Simulation summary

With HSE06+SOC, we obtain for In2Se3 (indium(III) selenide) (P-3m1) a σ/τ (undoped, 300 K) of 7.7e-05 ×10¹⁸ per Ω m s.
Calculations on the 189Os nuclear gamma resonance (NGR) spectrum of F6MgOs (R-3) with DFT (r2SCAN) yield an e²qQ for Os of 32.32 mm/s, a main component Vzz of the EFG tensor at Os of 45.4 ×10²¹ V/m² and a ηQ(Os) of 0.14.
With r2SCAN+rVV10, we obtain for AgInS2(101) (I-42d) deposited on MgGeAs2(101) (I-42d), coincidence cell 2 an ideal work of adhesion of 0.87 J m⁻² and an interface dipole barrier of 0.78 eV.
Calculations on AuBa2GeSi2 (Fmmm) with DFT (r2SCAN) yield a main component Vzz of the EFG tensor at Au of 41.9 ×10²¹ V/m², a ηQ(Au) of 0.40, a magnitude of the Au quadrupole coupling constant of 554 MHz and a highest Au NQR frequency of 284 MHz.